Computed values

orthorhombic HfZrZn₂Al (Amm2, No. 38); DFT (r2SCAN); N(EF) 0.41 per eV per atom
tetragonal TiVSi₂As₂ (P4mm, No. 99); DFT (r2SCAN); N(EF) 0.38 per eV per atom
orthorhombic Y₆Ir₅Cu (Immm, No. 71); DFT (r2SCAN); N(EF) 0.42 per eV per atom
monoclinic Ta₂Rh₄Zn₃ (C2/m, No. 12); DFT (r2SCAN); N(EF) 0.35 per eV per atom